Calculated properties

| formula | space group | method | result |
|---|---|---|---|
| CaNiFeO(PO4)2 | Pnma | r²SCAN+U | magnitude of C_Q(Ni) 15.1 MHz; highest pure quadrupole resonance frequency of nickel 7.71 MHz; iron electric field gradient (V_zz) 2.97 ×10²¹ V/m²; asymmetry parameter of the electric field gradient at Fe 0.80 |
| La3PdAg2In3 | P-62m | DFT (r2SCAN) | magnitude of C_Q(Pd) 46.2 MHz; highest pure quadrupole resonance frequency of palladium 13.9 MHz; silver electric field gradient (V_zz) 11.4 ×10²¹ V/m²; asymmetry parameter of the electric field gradient at Ag 0.00; indium electric field gradient (V_zz) 6.26 ×10²¹ V/m²; asymmetry parameter of the electric field gradient at In 0.46 |
| SrCaV(PO4)2 | P-1 | r²SCAN+U | magnitude of C_Q(Ca) 2.38 MHz; highest pure quadrupole resonance frequency of calcium 0.506 MHz; vanadium electric field gradient (V_zz) 4.00 ×10²¹ V/m²; asymmetry parameter of the electric field gradient at V 0.43; magnitude of C_Q(V) 5.02 MHz; highest pure quadrupole resonance frequency of vanadium 1.06 MHz |
| ScTiRu2 | P4/mmm | DFT (r2SCAN) | magnitude of C_Q(Ti) 4.01 MHz; highest pure quadrupole resonance frequency of titanium 0.860 MHz; ruthenium electric field gradient (V_zz) -1.26 ×10²¹ V/m²; asymmetry parameter of the electric field gradient at Ru 0.40; magnitude of C_Q(Ru) 14.1 MHz; highest pure quadrupole resonance frequency of ruthenium 4.09 MHz |
| ordered K0.5Li0.5InBr4 | I-4m2 | r²SCAN+rVV10 | magnitude of C_Q(Li) 0.027 MHz; highest pure quadrupole resonance frequency of lithium 0.014 MHz |
| LaMn2Al10 | Cmcm | DFT (r2SCAN) | magnitude of C_Q(Mn) 8.03 MHz; highest pure quadrupole resonance frequency of manganese 2.16 MHz |
| C32H16Cl2GeN8 | P-1 | r²SCAN+rVV10 | magnitude of C_Q(Cl) 32.6 MHz; highest pure quadrupole resonance frequency of chlorine 16.3 MHz |
| C5H7ClNO4PZn | P21/c | r²SCAN+rVV10 | magnitude of C_Q(Cl) 21.1 MHz; highest pure quadrupole resonance frequency of chlorine 10.5 MHz |
| Bi2CuScS5 | Cmc21 | DFT (r2SCAN) | magnitude of C_Q(Sc) 5.47 MHz; highest pure quadrupole resonance frequency of scandium 1.17 MHz |
| ZnMnSnSe4 | Imma | DFT (r2SCAN) | magnitude of C_Q(Mn) 9.34 MHz; highest pure quadrupole resonance frequency of manganese 2.71 MHz; tin electric field gradient (V_zz) -2.71 ×10²¹ V/m²; asymmetry parameter of the electric field gradient at Sn 0.42 |
| SrCoZn | Imma | DFT (r2SCAN) | magnitude of C_Q(Co) 29.9 MHz; highest pure quadrupole resonance frequency of cobalt 5.96 MHz; zinc electric field gradient (V_zz) -6.60 ×10²¹ V/m²; asymmetry parameter of the electric field gradient at Zn 0.33; magnitude of C_Q(Zn) 19.5 MHz; highest pure quadrupole resonance frequency of zinc 5.72 MHz |
| Y4RuZn | C2/c | DFT (r2SCAN) | magnitude of C_Q(Zn) 8.29 MHz; highest pure quadrupole resonance frequency of zinc 2.42 MHz |
| LaPd4Ge | Cmmm | DFT (r2SCAN) | magnitude of C_Q(Ge) 20.0 MHz; highest pure quadrupole resonance frequency of germanium 3.30 MHz |
| ZrNbAg2Ge4 | P4mm | DFT (r2SCAN) | magnitude of C_Q(Nb) 19.4 MHz; highest pure quadrupole resonance frequency of niobium 3.23 MHz; silver electric field gradient (V_zz) 3.45 ×10²¹ V/m²; asymmetry parameter of the electric field gradient at Ag 0.01 |
| Zr2Ru5InB2 | P4/mbm | DFT (r2SCAN) | magnitude of C_Q(In) 88.1 MHz; highest pure quadrupole resonance frequency of indium 14.7 MHz; boron electric field gradient (V_zz) 0.22 ×10²¹ V/m²; asymmetry parameter of the electric field gradient at B 0.47; magnitude of C_Q(B) 0.221 MHz; highest pure quadrupole resonance frequency of boron 0.114 MHz |
| Rb3KCu2F9 | P-3m1 | DFT (r2SCAN) | magnitude of C_Q(Cu) 72.0 MHz; highest pure quadrupole resonance frequency of copper 36.0 MHz |
| Ba2LaIn2Sb4 | C2/m | r²SCAN+rVV10 | magnitude of C_Q(La) 34.6 MHz; highest pure quadrupole resonance frequency of lanthanum 7.37 MHz; indium electric field gradient (V_zz) -7.11 ×10²¹ V/m²; asymmetry parameter of the electric field gradient at In 0.81; magnitude of C_Q(In) 133 MHz; highest pure quadrupole resonance frequency of indium 20.9 MHz |
| Mg14ZrV | Amm2 | DFT (r2SCAN) | magnitude of C_Q(V) 0.694 MHz; highest pure quadrupole resonance frequency of vanadium 0.149 MHz |
| Mg8Pd2In | C2/m | DFT (r2SCAN) | magnitude of C_Q(In) 129 MHz; highest pure quadrupole resonance frequency of indium 20.0 MHz |
| La2CoCuN | P4/mmm | DFT (r2SCAN) | magnitude of C_Q(Co) 76.8 MHz; highest pure quadrupole resonance frequency of cobalt 16.4 MHz; copper electric field gradient (V_zz) -0.67 ×10²¹ V/m²; asymmetry parameter of the electric field gradient at Cu 0.95; magnitude of C_Q(Cu) 3.54 MHz; highest pure quadrupole resonance frequency of copper 2.02 MHz |
| Hf(O2)(SO4) | Pnma | DFT (r2SCAN) | magnitude of C_Q(S) 0.744 MHz; highest pure quadrupole resonance frequency of sulfur 0.409 MHz |
| MnScN2 | C2/m | DFT (r2SCAN) | magnitude of C_Q(Sc) 8.65 MHz; highest pure quadrupole resonance frequency of scandium 1.78 MHz; nitrogen electric field gradient (V_zz) -0.22 ×10²¹ V/m²; asymmetry parameter of the electric field gradient at N 0.41; magnitude of C_Q(N) 0.108 MHz; highest pure quadrupole resonance frequency of nitrogen 0.092 MHz |
| CaMg2Ga | Cmcm | DFT (r2SCAN) | magnitude of C_Q(Mg) 1.95 MHz; highest pure quadrupole resonance frequency of magnesium 0.534 MHz; gallium electric field gradient (V_zz) -2.54 ×10²¹ V/m²; asymmetry parameter of the electric field gradient at Ga 0.73; magnitude of C_Q(Ga) 10.5 MHz; highest pure quadrupole resonance frequency of gallium 5.70 MHz |
| Ba2Pd4GaSb3 | P-4m2 | DFT (r2SCAN) | magnitude of C_Q(Ga) 9.13 MHz; highest pure quadrupole resonance frequency of gallium 4.57 MHz |